DFT results

## vitreous Si2N2O, reaction Si-O + H2S → Si-SH + H-O of one molecule with one Si-O bond, at one 1.63 Å bond selected for low transition-state and product energies, attacked Si coordinated by 3 O and 1 N, leaving O by 2 Si, Si–O–Si angle 120°
r²SCAN+rVV10 results
remark: a learned potential made the glass
zero-point correction to the energy of the molecule beside the bond before it reacts (relative to the free gas and the empty glass): 0.09 eV

## organosilicate glass (SiCOH) with CH3/Si = 1/3 (Si30C10O55H30 model), reaction Si-O + CH3OH → Si-OCH3 + H-O of one molecule with one Si-O bond, scission of a representative 1.64 Å bond, with 3 O and 1 C around the attacked silicon and 2 Si subtending 132° at the leaving oxygen
r²SCAN+rVV10 results
remark: the glass is a bond-switching model
zero-point correction to the energy of the molecule beside the bond before it reacts (relative to the free gas and the empty glass): 0.04 eV
zero-point correction to the transition-state energy (relative to the free gas and the empty glass): -0.06 eV
zero-point correction to the reaction energy (from the free gas and the empty glass): 0.05 eV

## vitreous ZnSnO3, reaction Zn-O + H2 → Zn-H + H-O of one molecule with one Zn-O bond, single representative site, r(Zn–O) = 1.99 Å, 4 O on the attacked Zn, 4 Zn on the leaving O, angles to the bond 90°/109°/113°
r²SCAN+rVV10 results
remark: a learned potential made the glass
zero-point correction to the energy of the molecule beside the bond before it reacts (relative to the free gas and the empty glass): 0.19 eV

## borophosphosilicate glass with three B and two P to 14 Si (modelled as Si28B6P4O75), reaction P=O + HCl → P(Cl)-OH of one molecule with one P=O bond, at one 1.45 Å bond picked for a low transition state and for a low product, with the attacked P bonded to 4 O, and the double bond's O to 1 P
r²SCAN+rVV10 results
remark: the glass is a bond-switching model
zero-point correction to the energy of the molecule beside the bond before it reacts (relative to the free gas and the empty glass): 0.05 eV
zero-point correction to the transition-state energy (relative to the free gas and the empty glass): 0.10 eV
zero-point correction to the reaction energy (from the free gas and the empty glass): 0.15 eV